{"formula": "Be1 Se4 Te1 Zn4", "sg": "Cm", "xc": "r2SCAN", "me* [m0]": 0.15}
{"formula": "C4 La4 O1 S3", "sg": "Cm", "xc": "r2SCAN+D3(BJ)", "me* [m0]": 2.31}
{"formula": "Bi1 In2 N6 Sc3", "sg": "P3m1", "xc": "SOGGA", "me* [m0]": 0.43}
{"formula": "In2 N6 Sc3 Y1", "sg": "P3m1", "xc": "PBEsol", "me* [m0]": 0.33}
{"formula": "CsRbAu2Cl2F4", "sg": "Cm", "xc": "MGGAC", "remark": "doubtful", "me* [m0]": 6.01}
{"formula": "NaYSeTe", "sg": "R3m", "xc": "PBEsol", "me* [m0]": 0.46}
{"formula": "ordered Mg0.4Zn0.6S0.2Te0.8", "sg": "R3m", "xc": "HISS", "me* [m0]": 0.24}
{"formula": "ordered MoS1.5Te0.5", "sg": "Pm", "xc": "optPBE-vdW", "me* [m0]": 0.75}
{"formula": "Ge1 Mn1 Rb2 S4", "sg": "I-42m", "xc": "PBEsol", "me* [m0]": 0.75}
{"formula": "Ca1 F8 Hg3", "sg": "Pm-3m", "xc": "mBJ", "me* [m0]": 0.60}
{"formula": "PbB2SnO6", "sg": "R-3", "xc": "PBEsol", "me* [m0]": 0.50}
{"formula": "CaAl2Si2O8", "sg": "P-3", "xc": "MS0", "me* [m0]": 0.47}
{"formula": "AgIn2AsS2", "sg": "I-4m2", "xc": "r2SCAN+rVV10", "remark": "doubtful: the gap is so narrow that the bands may be inverted", "me* [m0]": 0.05}
{"formula": "Bi1 Li1 O1 Se1", "sg": "P4/nmm", "xc": "HSE06+D3(BJ)", "me* [m0]": 0.24}
{"formula": "Hg2 Mg4 S3 Se3", "sg": "P3m1", "xc": "PBEsol", "me* [m0]": 0.12}
{"formula": "As1 Ca2 Cd1 Sb1", "sg": "Cmc2_1", "xc": "LDA", "remark": "doubtful", "me* [m0]": 0.14}
{"formula": "As1 P1 Si1 Zn1", "sg": "Cc", "xc": "r2SCAN", "me* [m0]": 0.35}
{"formula": "Cu1 In3 P2 S2", "sg": "P-4m2", "xc": "r2SCAN", "remark": "doubtful: the gap is so narrow that the bands may be inverted", "me* [m0]": 0.07}
{"formula": "Ca4TaSbN6", "sg": "C2", "xc": "HSEsol+SOC", "remark": "doubtful", "me* [m0]": 0.51}
{"formula": "Ir1 K1 Te2", "sg": "P-3m1", "xc": "PBEsol", "me* [m0]": 0.27}
{"formula": "Hg1 I1 La1 O6", "sg": "P312", "xc": "r2SCAN", "me* [m0]": 0.53}
{"formula": "RaSnCl5F", "sg": "Cm", "xc": "r2SCAN+SOC", "me* [m0]": 0.53}
{"formula": "Ag4 S2 Te2 Ti1", "sg": "C2", "xc": "PBEsol", "me* [m0]": 2.07}
{"formula": "Ge2 Mg1 O4 Sn1", "sg": "I4mm", "xc": "rVV10", "me* [m0]": 0.55}